{"compound": "alpha-Al2O3", "space_group": "R-3c", "system": "Ga_{Al}-O_{i} complex, charge +1, spin 1/2, about C1 symmetry, nucleus: O with 3 Al at 1.87 to 1.99 Å and 1 Ga at 1.90 Å, 2.36 Å from the atom with the most spin", "method": "r2SCAN on HSE06 geometries", "quadrupole coupling eQVzz/h of ¹⁷O [MHz]": -2.64, "net spin on the atom (in its Voronoi cell) [electrons]": 0.038}